[HSE] Ti4Mo (I4/m), (100) surface, 3.6 Å film (remark: doubtful: it includes the strain energy of another functional's geometry): specific surface energy = 2.4 J/m2
[HSEsol] Cd2OSe (I-42d): theoretical band gap = 0.8 eV